compound & symmetry & case & theory & remark & surface energy [J/m2] \\
\hline
orthorhombic perovskite lanthanum gallate & - & (001) face, film thickness 5.5 Å & MACE-MPA-0 (machine-learned potential) & - & 1.0 \\
ordered PbSe$_{0.8}$Te$_{0.2}$ & C2/m & (100) face, film thickness 6.3 Å & optB86b-vdW & doubtful: it includes the strain energy of another functional's geometry & 0.6 \\
LaAg$_2$ & Imma & (110) face, film thickness 4.0 Å & DFT (PBEsol) & - & 1.1 \\
Hf$_3$As$_2$S$_3$ & P$\bar{6}$2m & (10$\bar{1}$0) face, film thickness 12.3 Å & r2SCAN meta-GGA & doubtful: it includes the strain energy of another functional's geometry & 1.4 \\
ordered Sc$_{0.8}$Al$_{0.2}$N & C2/m & (100) face, film thickness 13.5 Å & optB88-vdW & doubtful: it includes the strain energy of another functional's geometry & 3.9 \\
LiScTe$_2$ & R3m & (11$\bar{2}$0) face, film thickness 9.2 Å & DFT (PBEsol) & - & 0.0 \\
Hf$_3$TiC$_2$N$_2$ & P4mm & (110) face, film thickness 9.1 Å & DFT (PBE) & - & 1.4 \\
ordered NiGe$_{0.5}$Si$_{0.5}$ & Pmn2$_1$ & (010) face, film thickness 5.3 Å & DFT (PBE) & - & 1.6 \\
ScGaAl$_2$N$_4$ & P4mm & (110) face, film thickness 8.6 Å & DFT (PBE) & - & 0.9 \\
RuCuAl$_4$ & I422 & (100) face, film thickness 11.9 Å & r2SCAN meta-GGA & - & 1.7 \\
MnP-type iridium monosilicide & - & (001) face, film thickness 12.5 Å & DFT (PBEsol) & - & 2.5 \\
MnCoSn$_2$ & Fm$\bar{3}$m & (110) face, film thickness 6.7 Å & DFT (PBEsol) & not the ground state & 0.5 \\